Simulation summary

With DFT-r2SCAN, we obtain for a (100)-oriented TaVSi surface (P4/nmm) (slab thickness = 12.3 Å) a mean distance to the nearest neighbour of 2.524 Å, a distance between the film's outermost nuclei of 10.84 Å and a shortest distance between two atoms of 2.471 Å. Calculations on the (010) surface of YSc5S6 (C2/m) (11.0 Å film) with BEEF-vdW (remark: doubtful: it includes the strain energy of another functional's geometry) yield a surface energy of 1.0 J/m2.